Simulation summary

compound, theory, remark, energy of the substitutional Al above the most stable state of Al there [eV], energy of the pair of substitutional Al and a vacancy on Ru sites above the most stable state of Al there [eV]
Al diffusion along the (11-21)[1-100] symmetric tilt grain boundary in hcp Ru, RPBE, the same calculation in r2SCAN missed its lab check, 0.00, 1.68